Calculated properties

NiMoAl₁₀ (P312, no. 149) by AM05 → electronic density of states near the Fermi level (within about 0.4 eV) 0.489 states/eV per atom
nisbite (NiSb₂) by PBE → electronic density of states near the Fermi level (within about 0.4 eV) 0.437 states/eV per atom